DFT results

## 4H-SiC [P6₃mc], Nᵢ defect, 4H polytype, charge -1, C1 symmetry
r2SCAN meta-GGA results
bond length N-C (at the defect): 1.438 Å
net spin moment: 0 μB

## SiO₂ (amorphous, 4.1 surface OH per nm²), N atom (in a molecule with no bond to the surface; bonded to 2 C and Mo; one of 4 alike) of intact adsorbed Mo(NMe2)4, coverage 0.69 per nm²
r2SCAN+rVV10 results
remark: one small patch, and a learned potential made the glass; the surface is metastable, as it has a lower form; at best metastable, as a reacted form is lower
bond length N-C: 1.46 Å
bond length N-Mo: 1.91 Å
height above the adsorbate-free surface's top heavy atom: 1.8 Å

## Ru(0001), with a quarter layer of O in hcp hollows (2×2), N atom (in C3H9AlN; bonded to 3 C and Al) of reacted AlH3(NMe3) (split into C3H11AlN (on O and Ru) and H (on Ru)), coverage 0.99 per nm²
r2SCAN+rVV10 results
remark: other products may be lower
bond length N-C: 1.48 Å
bond length N-Al: 1.98 Å
height above the adsorbate-free surface's top heavy atom: 2.7 Å

## hydroxylated (1̄11) face of monoclinic-phase HfO₂ bearing 2.3 terminal and 2.3 bridging OH groups per square nanometer, N atom (in C4H12HfN2; bonded to 2 C and Hf) of the adsorbed product of the step O-H* + O-Hf(NMe2)3* → (O)2Hf(NMe2)2* + HNMe2 (earlier: Hf(NMe2)4 binds at O-H and loses NMe2 as HNMe2), coverage 0.76 per nm²
r2SCAN+rVV10 results
remark: the product may have lower forms
bond length N-C: 1.45 Å
bond length N-Hf: 2.02 Å
height above the adsorbate-free surface's top heavy atom: 2.0 Å

## amorphous Al2O3 with 7.2 OH per nm², N atom (bonded to 2 C and Al; one of 2 alike) of intact adsorbed Al(NMe2)3, coverage 0.90 per nm²
r2SCAN+rVV10 results
remark: one small patch, and a learned potential made the glass; the surface is metastable, as it has a lower form; at best metastable, as a reacted form is lower; a bond of the surface opens
bond length N-C: 1.44 Å
bond length N-Al: 1.81 Å
height above the adsorbate-free surface's top heavy atom: 1.8 Å

## clean CoSi₂(111) surface with Si–Co–Si trilayer termination, N atom (in C2H8NSi; bonded to 2 C and Si, and to Si of the surface) of reacted SiH3(NMe2) (split into C2H8NSi (on Co and Si) and H (on Co and Si)), coverage 0.91 per nm²
r2SCAN+rVV10 results
remark: other products may be lower
bond length N-C: 1.48 Å
bond length N-Si: 1.89 Å
bond length N-Si (to the surface): 1.94 Å
height above the adsorbate-free surface's top heavy atom: 2.0 Å

## bare W(110) slab, N atom (in C2H6N; bonded to 2 C, and to 2 W of the surface) of the adsorbed product of the step Ti(NMe2)4 → Ti(NMe2)3* + NMe2*, coverage 0.88 per nm²
r2SCAN+rVV10 results
remark: the product may have lower forms
bond length N-C: 1.47 Å
shortest bond length N-W (to the surface): 2.20 Å
longest bond length N-W (to the surface): 2.22 Å
height above the adsorbate-free surface's top heavy atom: 1.8 Å

## NH₂/NH-terminated β-Si₃N₄(0001) with 6.0 NH₂ nm⁻² and 6.0 NH nm⁻², N atom (in C10H24MoN3; bonded to C and Mo; one of 2 alike) of the adsorbed product of the step N-H* + Mo(NtBu)2(NMe2)2 → N-Mo(NtBu)2(NMe2)* + HNMe2, coverage 0.67 per nm²
r2SCAN+rVV10 results
remark: the product may have lower forms
bond length N-C: 1.44 Å
bond length N-Mo: 1.75 Å
height above the adsorbate-free surface's top heavy atom: 2.9 Å

## bare TiN(100), N atom (bonded to 2 C and Si, and to Ti of the surface; one of 2 alike) of intact adsorbed SiMe2(NMe2)2, coverage 0.86 per nm²
r2SCAN+rVV10 results
bond length N-C: 1.48 Å
bond length N-Si: 1.79 Å
bond length N-Ti (to the surface): 2.51 Å
height above the adsorbate-free surface's top heavy atom: 2.4 Å

## amorphous InGaZnO4 with 6.9 OH per nm², N atom (bonded to 2 C, and to Zn of the surface) of intact adsorbed pyridine, coverage 0.86 per nm²
r2SCAN+rVV10 results
remark: one small patch, and a learned potential made the glass; the surface is metastable, as it has a lower form; a bond of the surface opens
bond length N-C: 1.34 Å
bond length N-Zn (to the surface): 2.08 Å
height above the adsorbate-free surface's top heavy atom: 0.3 Å

## dimerized Si(100) (2×1) with a monolayer of H, one on each dimer atom, N atom (in C10H24MoN3; bonded to C and Mo; one of 2 alike) of the adsorbed product of the step Si-H* + Mo(NtBu)2(NMe2)2 → Si-Mo(NtBu)2(NMe2)* + HNMe2, coverage 0.85 per nm²
r2SCAN+rVV10 results
remark: the product may have lower forms
bond length N-C: 1.45 Å
bond length N-Mo: 1.76 Å
height above the adsorbate-free surface's top heavy atom: 3.1 Å

## p(2×2) asymmetric-dimer reconstruction of clean Ge(100), N atom (bonded to 2 C, and to Ge of the surface) of intact adsorbed pyridine, coverage 0.78 per nm²
r2SCAN+rVV10 results
bond length N-C: 1.34 Å
bond length N-Ge (to the surface): 2.04 Å
height above the adsorbate-free surface's top heavy atom: 1.2 Å

## bare MgO(100) surface, N atom (bonded to 2 C and Zr, and to Mg of the surface; one of 3 alike) of intact adsorbed Zr(NEtMe)4, coverage 0.71 per nm²
r2SCAN+rVV10 results
bond length N-C: 1.46 Å
bond length N-Zr: 2.15 Å
bond length N-Mg (to the surface): 2.47 Å
height above the adsorbate-free surface's top heavy atom: 2.6 Å